Calculated properties

r2SCAN+rVV10 gives rock salt Al0.67Sc0.33N with compensating vacancies on 4.17% of the cation sites and compensating vacancies on 4.17% of the N sites (fully relaxed, single Al30Sc16N46 SQS) an effective coordination number of Al of 5.6, a mean bond length of Al of 2.051 Å, an effective coordination number of Sc of 5.6, a mean bond length of Sc of 2.158 Å, an effective coordination number of N of 5.5 and a mean bond length of N of 2.083 Å.